Computed values

Compound; System; Method; Remark; Mean nearest-neighbor distance of H [Å]; Shortest nearest-neighbor distance of H [Å]; Longest nearest-neighbor distance of H [Å]; Displacement of H from the lattice site [Å]; Mean nearest-neighbor distance of the replaced atom in the undoped host [Å]
H-substituted R3m InGaZnO₄ (O-site fraction 1%, dopant density 4.9×10²⁰ cm⁻³); crystal with Ga and Zn in separate layers, periodic array of neutral dopants, site beside 1 Ga and 3 Zn, at the undoped r2SCAN lattice, site symmetry 3m; r²SCAN; not checked against measurements; 2.099; 1.900; 2.695; 0.39; 1.988